DFT results

SiO2(101) (α-cristobalite, 4.9 single silanols/nm²), reaction O-H* + SiH2Me2 → O-SiHMe2* + H2 (first ligand exchange), 1.63 nm² surface cell; transition-state theory on RPBE//r²SCAN+rVV10 (remark: r2SCAN+rVV10 missed its lab check on barriers); log10 of the rate of crossing the barrier in s⁻¹ (from the gas at 1 Torr, per free site, 100 °C): -24.1; log10 of the rate of crossing the barrier in s⁻¹ (from the gas at 1 Torr, per free site, 200 °C): -18.7; log10 of the rate of crossing the barrier in s⁻¹ (from the gas at 1 Torr, per free site, 300 °C): -15.2; log10 of the rate of crossing the barrier in s⁻¹ (from the gas at 1 Torr, per free site, 400 °C): -12.7